Relaxed structures from a DFT study of the reaction Co(CO)4* → Co(CO)3* + CO* on Al/Co-terminated CoAl(110) precovered with 2.2 CH3CH(CH2)CH3 per nm²

They can include metastable forms and reference structures, such as a clean host or a free molecule. Learned potentials proposed many of the starting structures, and made any amorphous part.

A slab (Al32C8Co32H18), relaxed in rev-vdW-DF2 with the first 32 atoms held:
90
Lattice="9.8332 0 0 -3.2777 9.2708 0 0 0 22.5" pbc="T T F"
Al 0 0 6
Co 2.458 0 6
Al 4.917 0 6
Co 7.375 0 6
Co -0.819 2.318 6
Al 1.639 2.318 6
Co 4.097 2.318 6
Al 6.555 2.318 6
Al -1.639 4.635 6
Co 0.819 4.635 6
Al 3.278 4.635 6
Co 5.736 4.635 6
Co -2.458 6.953 6
Al 0 6.953 6
Co 2.458 6.953 6
Al 4.917 6.953 6
Co 0.819 1.159 8.007
Al 3.278 1.159 8.007
Co 5.736 1.159 8.007
Al 8.194 1.159 8.007
Al 0 3.477 8.007
Co 2.458 3.477 8.007
Al 4.917 3.477 8.007
Co 7.375 3.477 8.007
Co -0.819 5.794 8.007
Al 1.639 5.794 8.007
Co 4.097 5.794 8.007
Al 6.555 5.794 8.007
Al -1.639 8.112 8.007
Co 0.819 8.112 8.007
Al 3.278 8.112 8.007
Co 5.736 8.112 8.007
Al 0.001 0.002 9.989
Al 4.918 -0.001 10.023
Co 7.366 0.016 9.999
Al 1.639 2.318 10.004
Co 4.105 2.306 9.999
Co 9.006 2.329 9.999
Co 0.806 4.639 9.999
Al 3.277 4.634 9.989
Co 5.745 4.619 9.999
Al 8.193 4.636 10.023
Co -2.44 6.95 9.999
Co 2.44 6.956 9.999
Al 4.916 6.953 10.01
Co -0.806 9.267 9.999
Al 6.555 2.318 10.08
Al 0 6.953 10.08
Co 0.797 1.127 11.902
Co 2.481 3.509 11.903
Co 4.063 5.746 11.928
Co 5.77 8.161 11.927
Al 6.46 5.862 12.045
Al 3.374 8.044 12.045
Co 5.702 1.061 12.054
Al 3.225 1.196 12.093
Al 8.181 1.177 12.104
Al 0.052 3.439 12.093
Al 4.93 3.459 12.104
Co 7.41 3.575 12.054
Co -0.9 5.73 12.053
Al 1.618 5.801 12.103
Al -1.618 8.106 12.103
Co 0.9 8.177 12.053
C 4.499 0.294 13.697
C -1.221 4.343 13.697
H 5.565 0.625 13.91
H 7.547 4.016 13.915
H -1.267 5.458 13.909
H 1.27 8.451 13.914
H 2.757 1.54 14.302
H 0.533 3.115 14.302
C 3.579 0.945 14.777
C -0.298 3.696 14.777
H 8.3 1.91 15.003
H 4.835 2.714 15.018
H 0.957 5.467 15.005
H -0.976 8.458 14.99
C 4.37 1.93 15.638
C 8.753 2.697 15.629
C 0.373 4.772 15.63
C -0.386 9.143 15.621
H 5.173 1.407 16.183
H 7.941 3.207 16.174
H -0.384 5.361 16.175
H 0.361 8.543 16.166
H 2.209 0.328 16.355
H -0.422 2.208 16.363
H 3.714 2.423 16.372
H 1.058 4.321 16.364
